First-principles data

entrance-channel complex of the gas-phase WH2Cl4 + AlH3 → WH3Cl3 + AlH2Cl exchange reaction, spin-zero state | ωB97X-D3(BJ) | W-Cl distance (bond that the reaction breaks) 2.29 Å | W-Cl Mayer bond order (bond that the reaction breaks) 1.17 | Al-H distance (bond that the reaction breaks) 1.76 Å | Al-H Mayer bond order (bond that the reaction breaks) 0.31 | W-H distance (bond that the reaction forms) 1.76 Å | W-H Mayer bond order (bond that the reaction forms) 0.59
a shorted capacitor of polar (Pca21) Hf0.5Zr0.5O2 (111) between Pt(111) electrodes, 6 cation planes thick, ordered alloy, fcc Pt strained to fit the film, abrupt single-domain model, polarization counted from cubic fluorite, with 1/2 O removed for each outermost cation at its top interface, polarized away from the top interface | LDA on r2SCAN+rVV10 geometries (remark: the same calculation in HSE06 missed its lab check) | electron barrier (interface that the polarization points away from) 1.77 eV | electron barrier (interface that the polarization points toward) 1.98 eV | hole barrier (interface that the polarization points away from) 2.20 eV | hole barrier (interface that the polarization points toward) 1.99 eV